Calculated properties

Compound & Symmetry & Method & Result \\
\hline
Sr2Cd2In6O12Te & Fmm2 & DFT (PBEsol) & Voigt–Reuss–Hill shear modulus 8.31 GPa; E$_{VRH}$ 23.87 GPa; maximum phonon frequency at Γ (simulation cell) 638.5 1/cm; Poisson's ratio ν$_H$ in the Hill approximation 0.436; polycrystalline longitudinal sound velocity 3.930 km/s; aggregate shear-wave velocity V$_S$ 1.322 km/s \\
HfThBr8 & I-4m2, No. 119 & DFT (r2SCAN) & E$_f$ -1.83 eV/atom \\
rhombohedral Ta$_3$Mo$_4$ & R3m, #160 & MACE-MPA-0 (machine-learned potential) & Voigt–Reuss–Hill shear modulus 95.52 GPa; E$_{VRH}$ 258.1 GPa; single-crystal elastic constant C11 408.9 GPa; single-crystal elastic constant C12 216.7 GPa; single-crystal elastic constant C13 242.2 GPa; single-crystal elastic constant C33 377.9 GPa \\
rhombohedral ScCa$_2$BiO$_6$ & R3, #146 & mBEEF & E$_f$ -2.68 eV/atom \\